Calculated properties

Crystal & System & Theory & Remark & ¹⁷O quadrupolar coupling constant C_Q [MHz] & Electric-field-gradient (EFG) asymmetry η \\
\hline
a-InGaZnO$_4$ (low density, 5.53 g/cc) & O atom (bonded to 2 Ga and 1 Zn; 2.87 Å from the defect) at an O vacancy holding one H (charge -1; as H on metal; the missing O was bonded to 1 In and 2 Ga; nearest metals Ga at 1.6 Å, In at 2.3 Å, Ga at 2.6 Å, Zn at 3.5 Å and Ga at 3.5 Å) & r²SCAN & such values missed their lab check; a learned potential made the glass; metals trap two of the electrons, and in HSE06 such forms are almost never as stable as charge +1; includes a lasting rearrangement of the glass & 5.27 & 0.29 \\